rhombohedral BaMn(SO4)2 [R-3, rhombohedral]
functional: r²SCAN+U
cV(298 K): 0.520 kJ/(kg K)

monoclinic Ag2HgSiSe3S [Cm, monoclinic]
functional: r²SCAN+rVV10
cV(298 K): 0.260 kJ/(kg K)

tetragonal In2AlAs3 [I-4m2, tetragonal]
functional: r²SCAN and r²SCAN+rVV10
largest linear electro-optic coefficient: 2.45 pm/V
largest product of the cubed refractive index and the Pockels coefficient: 84.1 pm/V
largest electro-optic n³r normalised to the permittivity along the field: 6.40 pm/V

trigonal Cr2SeS3 [P3m1, trigonal], 600 K
functional: r²SCAN+rVV10
frequency ω at which the normalized cumulative κL reaches 50%: 90 cm-1
frequency ω at which the normalized cumulative κL reaches 90%: 171 cm-1

LaSbO4 [C2/c]
functional: r2SCAN
centroid of the La-projected phonon DOS: 141 cm-1
centroid of the Sb-projected phonon DOS: 228 cm-1
centroid of the O-projected phonon DOS: 426 cm-1

antiperovskite Mn3ZnN
functional: r2SCAN
dν/dP of the highest-wavenumber mode: 7.2 cm-1/GPa
−d ln ω_max/d ln V: 1.53
lowest mode gamma of vibrations at 50 cm-1 or higher: 0.95
volumetric elastic modulus: 132 GPa

BaAsF [Cmcm]
functional: r²SCAN+rVV10
calculated band-gap energy: 0.00 eV

triclinic ZnAl2Te3Se [P1, triclinic], p-type conduction
functional: HSE06 + spin-orbit coupling
peak relaxation-time-normalized power factor at room temperature: 11 ×10¹⁰ W/(m K² s)
peak relaxation-time-normalized power factor at 600 K: 31 ×10¹⁰ W/(m K² s)
peak relaxation-time-normalized power factor at 900 K: 47 ×10¹⁰ W/(m K² s)